Calculated properties

At the r2SCAN+rVV10 level, SnCl4 on H-terminated Si(111), all top-layer Si dangling bonds capped by H (molecular adsorption, coverage 0.87 nm⁻²) shows a shortest adsorbate-surface Sn(ads)···H(surf) contact (non-bonded) of 2.98 Å and a largest adsorption-induced change in Sn-Cl bond length of 0.003 Å.